First-principles data

compound & space group & system & method & remark & result \\
\hline
La3FeGe & P4mm & - & r2SCAN & doubtful & mean distance to the nearest neighbour 2.675 Å \\
K$_2$PbSTe & P2$_1$/m & shear strain of +3.6% between the [100] and [010] directions & PBEsol & without LO-TO splitting & top optical phonon 285 cm⁻¹ \\